Computed values

crystal	symmetry	case	functional	remark	RPBE adsorption energy of H [eV]
ordered CdTe0.25S0.75	R3m	(11-20) face	RPBE	relaxed again to a volume 9% larger than its try's	0.94